First-principles data

Pd$_2$CuRh$_3$ [P$\bar{6}$2m, hexagonal] by DFT-PBE → average volume per atom 14 A^3/atom